Simulation summary

transition-state theory on optB88-vdW//r2SCAN+rVV10 predicts that the reaction O-H* + Si(nPr)Cl3 → O-Si(nPr)Cl2* + HCl (Si(nPr)Cl3 = trichloro(propyl)silane) on methylated amorphous SiO2 with 2.8 Si-CH3/nm² and 1.4 OH/nm² (model of SiOCH) (1.45 nm² surface unit cell, gas-phase pressure of 10 Pa) (remark: r2SCAN+rVV10 missed its lab check on sticking probabilities; one patch of a glass that a learned potential made; the slab may have a lower form) has a log10 of the net turnover frequency in s⁻¹ at 150 °C, neglecting competing reactions of -6.5, a log10 of the net turnover frequency in s⁻¹ at 250 °C, neglecting competing reactions of -5.7, a log10 of the net turnover frequency in s⁻¹ at 350 °C, neglecting competing reactions of -5.1 and a log10 of the net turnover frequency in s⁻¹ at 450 °C, neglecting competing reactions of -4.7.

transition-state theory on optB88-vdW//r2SCAN+rVV10 gives the reaction Ru(tmm)(CO)3 → Ru(tmm)(CO)2* + CO (Ru(tmm)(CO)3 = tricarbonyl(trimethylenemethane)ruthenium) at a full inhibitor layer of ethanol (bound by EtOH + OH* → C2H5O* + H2O; 5.4 per nm²) on a-Al2O3 with a surface OH coverage of 7.2 per nm² (1.11 nm² surface unit cell, gas-phase pressure of 10 Pa) (remark: not checked against measurements; from a constrained structure, not a true saddle; one patch of a glass that a learned potential made; the final products' energy is unknown; the slab has a lower form; with estimated vibrations) a log10 of the net turnover frequency in s⁻¹ at 150 °C, neglecting competing reactions of -52.0, a log10 of the net turnover frequency in s⁻¹ at 250 °C, neglecting competing reactions of -42.1 and a log10 of the net turnover frequency in s⁻¹ at 350 °C, neglecting competing reactions of -35.4.

transition-state theory on optB88-vdW//r2SCAN+rVV10 predicts that the reaction O-H* + Hf(NMe2)4 → O-Hf(NMe2)3* + HNMe2 (Hf(NMe2)4 = tetrakis(dimethylamido)hafnium) at a full inhibitor layer of ethanethiol (bound by EtSH + OH* → C2H5S* + H2O; 3.3 per nm²), less one molecule per cell, on a-HfO2 with a surface OH coverage of 6.7 per nm² (1.19 nm² surface unit cell, gas-phase pressure of 10 Pa) (remark: not checked against measurements; an unconfirmed saddle; one patch of a glass that a learned potential made; the separated products may be too high; with estimated vibrations) has a log10 of the net turnover frequency in s⁻¹ at 150 °C, neglecting competing reactions of 4.1, a log10 of the net turnover frequency in s⁻¹ at 250 °C, neglecting competing reactions of 4.1 and a log10 of the net turnover frequency in s⁻¹ at 350 °C, neglecting competing reactions of 4.0.

transition-state theory on rev-vdW-DF2//r2SCAN+rVV10 predicts that the reaction MoCl5 → MoCl4* + Cl* at a full inhibitor layer of butyl(dimethylamino)dimethylsilane (bound by SiMe2(nBu)(NMe2) → SiC8H20N* + ½ H2; 2.0 per nm²), less one molecule per cell, on clean Mo(110) surface (1.54 nm² surface unit cell, gas-phase pressure of 10 Pa) (remark: not checked against measurements; from a constrained structure, not a true saddle; its electronic state is in doubt; other bonds change too; with estimated vibrations) has a log10 of the net turnover frequency in s⁻¹ at 250 °C, neglecting competing reactions of 4.1, a log10 of the net turnover frequency in s⁻¹ at 400 °C, neglecting competing reactions of 4.1 and a log10 of the net turnover frequency in s⁻¹ at 550 °C, neglecting competing reactions of 4.0.

transition-state theory on rev-vdW-DF2//r2SCAN+rVV10 gives the reaction [C2H6N]* + Ru(dmbd)(CO)3 → [C2H6N]Ru(dmbd)(CO)2* + CO (Ru(dmbd)(CO)3 = tricarbonyl(2,3-dimethylbutadiene)ruthenium) at a full inhibitor layer of bis(dimethylamino)dimethylsilane (bound by SiMe2(NMe2)2 → SiC4H12N* + C2H6N*; 1.1 per nm²) on clean (100) surface of TiN (1.78 nm² surface unit cell, gas-phase pressure of 10 Pa) (remark: not checked against measurements; from a constrained structure, not a true saddle; its electronic state is in doubt; with estimated vibrations) a log10 of the net turnover frequency in s⁻¹ at 150 °C, neglecting competing reactions of -19.2, a log10 of the net turnover frequency in s⁻¹ at 250 °C, neglecting competing reactions of -16.2 and a log10 of the net turnover frequency in s⁻¹ at 350 °C, neglecting competing reactions of -14.1.

transition-state theory on rev-vdW-DF2//r2SCAN+rVV10 gives the reaction OctPO3H2 → C8H18O3P* + H* (by O-H scission; OctPO3H2 = octylphosphonic acid) on clean Ru(0001) surface (1.57 nm² surface unit cell, gas-phase pressure of 10 Pa) (remark: this method missed its lab check on sticking probabilities; crowded by its periodic images) a log10 of the net turnover frequency in s⁻¹ at 150 °C, neglecting competing reactions of 4.3, a log10 of the net turnover frequency in s⁻¹ at 250 °C, neglecting competing reactions of 4.2, a log10 of the net turnover frequency in s⁻¹ at 350 °C, neglecting competing reactions of 4.2 and a log10 of the net turnover frequency in s⁻¹ at 450 °C, neglecting competing reactions of 4.1.

transition-state theory on rev-vdW-DF2//r2SCAN+rVV10 gives the reaction Hf(NMe2)4 → C8H23HfN4* + H* (by C-H scission; Hf(NMe2)4 = tetrakis(dimethylamido)hafnium) at a full inhibitor layer of hexanethiol (bound by HexSH → C6H13S* + ½ H2; 6.1 per nm²) on clean W(110) surface (1.48 nm² surface unit cell, gas-phase pressure of 10 Pa) (remark: not checked against measurements; from a constrained structure, not a true saddle; the final products' energy is unknown; the inhibitors move aside, over an unknown barrier; with estimated vibrations) a log10 of the net turnover frequency in s⁻¹ at 150 °C, neglecting competing reactions of -133.3, a log10 of the net turnover frequency in s⁻¹ at 250 °C, neglecting competing reactions of -109.1 and a log10 of the net turnover frequency in s⁻¹ at 350 °C, neglecting competing reactions of -92.7.

transition-state theory on ωB97M-V//r2SCAN+rVV10 gives the reaction O-H* + butanal → O-(butanal·H)* on (0001) surface of β-Si3N4 with 6.0 OH and 6.0 NH groups per square nanometre (1.50 nm² surface unit cell, gas-phase pressure of 10 Pa) (remark: r2SCAN+rVV10 missed its lab check on sticking probabilities; an unconfirmed saddle; the product can fall back, so it assumes a further step that takes 1 s; the slab has a lower form; with estimated vibrations) a log10 of the net turnover frequency in s⁻¹ at 150 °C, neglecting competing reactions of -5.3, a log10 of the net turnover frequency in s⁻¹ at 250 °C, neglecting competing reactions of -7.0, a log10 of the net turnover frequency in s⁻¹ at 350 °C, neglecting competing reactions of -8.2 and a log10 of the net turnover frequency in s⁻¹ at 450 °C, neglecting competing reactions of -9.1.